{"compound": "Hf4Rh5Pt", "space_group": "C2/m", "method": "r2SCAN meta-GGA", "bare Drude plasma energy [eV]": 3.03, "minimum unscreened plasma energy over polarizations [eV]": 2.72, "solar absorptivity of the opaque material [%]": 45, "light transmittance τv of a 10 nm layer [%]": 22, "bandwidth of hyperbolic dispersion [eV]": 0.00, "average interband dielectric loss factor ε″ over the 800–2500 nm band": 38}
{"compound": "tetragonal LiBaInSb2", "space_group": "I-4m2", "method": "r2SCAN+rVV10", "average Bader charge of Li [e]": 0.87, "average Bader charge of Ba [e]": 1.36, "average Bader charge of In [e]": 0.28, "average Bader charge of Sb [e]": -1.25}
{"compound": "CaLa2HfP4", "space_group": "P2/m", "method": "r2SCAN meta-GGA", "reflectivity at 450 nm [%]": 33, "reflectivity at 550 nm [%]": 36, "reflectivity at 633 nm [%]": 37, "reflectivity at 650 nm [%]": 37}
{"compound": "tetragonal BaNiN", "space_group": "P4/mmm", "method": "r2SCAN meta-GGA", "real part of the relative permittivity at 633 nm": -0.69, "imaginary relative permittivity (2nk) at 633 nm": 4.5}
{"compound": "monoclinic CaCr(PO4)2", "space_group": "C2/m", "method": "r2SCAN+U", "elastic constant C11 [GPa]": 143, "elastic constant C12 [GPa]": 63.3, "elastic constant C13 [GPa]": 33.3, "elastic constant C22 [GPa]": 265, "elastic constant C23 [GPa]": 68.4, "elastic constant C33 [GPa]": 130}
{"compound": "Hf6Fe5Zn", "space_group": "Immm", "method": "r2SCAN meta-GGA", "maximum sphere-projected spin moment [μ_B]": 1.32}
{"compound": "Y8GeTe4Se3", "space_group": "R-3m", "method": "r2SCAN+rVV10", "imaginary dielectric function ε2 (interband only) at 3 eV": 5.2, "imaginary dielectric function ε2 (interband only) at 5 eV": 8.6}
{"compound": "tellurite (tellurium dioxide)", "method": "r2SCAN+rVV10 shifted to the HSE06 gap", "direct absorption edge (α = 1 μm⁻¹) [eV]": 4.37, "calculated absorption onset relative to the band gap [eV]": 0.57, "direct absorption edge (α = 10 μm⁻¹) [eV]": 4.80, "589 nm absorption coefficient due to k-conserving transitions [per μm]": 0.00, "theoretical maximum power conversion efficiency of a 0.5 μm thick solar cell from direct absorption [%]": 0.0}